Compound	Symmetry	Case	Functional	Result
BiInSe$_2$	C2/m	-	r2SCAN+rVV10	L* (CIELAB colour) 68; a* coordinate in CIELAB color space 0.00; CIELAB b* -4; colour coordinate C* (CIELAB) 4
Sc$_4$AuSnN$_2$	P$\bar{6}$m2	119Sn Mössbauer spectrum	DFT-r2SCAN	Sn isomer shift relative to CaSnO$_3$ or SnO$_2$ 2.14 mm/s; Sn quadrupole splitting 2.75 mm/s; tin electric field gradient (V$_{zz}$) -33.1 ×10²¹ V/m²; Sn-site field-gradient asymmetry parameter 0.00
LaPt$_2$B	P6$_2$22	-	DFT-r2SCAN	mean Bader atomic volume of lanthanum 19.3 Å³; mean Bader atomic volume of platinum 22.1 Å³; mean Bader atomic volume of boron 7.5 Å³
PbHf(AsO4)2	C2/m	-	DFT-r2SCAN	arsenic 4s occupation number per atom 0.5; occupied As 4s band center relative to the valence band maximum -8.43 eV; arsenic 4p occupation number per atom 1.2; occupied As 4p band center relative to the valence band maximum -4.70 eV; oxygen 2p occupation number per atom 5.0; occupied O 2p band center relative to the valence band maximum -2.42 eV
LaMgNiZn$_2$	Imm2	-	DFT-r2SCAN	optical reflectivity R at 450 nm 62 %; optical reflectivity R at 550 nm 62 %; optical reflectivity R at 633 nm 59 %; optical reflectivity R at 650 nm 59 %
Ba$_2$Ag$_6$Ga$_3$	P$\bar{6}$2m	-	DFT-r2SCAN	reflectance dip wavelength 410 nm; R$_{min}$ at the reflectivity dip 54 %
InF$_2$	C2/c	-	DFT-HSE06	calculated lowest direct bandgap 1.92 eV; calculated electronic band gap E$_g$ with SOC included 1.92 eV
Rh2NiSn	I4/mmm	-	DFT-r2SCAN	ρλ along the worst axis 14.9 ×10⁻¹⁶ Ω m²; degree of spin polarization of the current 65 %